PbHgSe2 (space group No. 156); SevenNet-l3i5 (machine-learned potential); V/N: 35.4 A^3/atom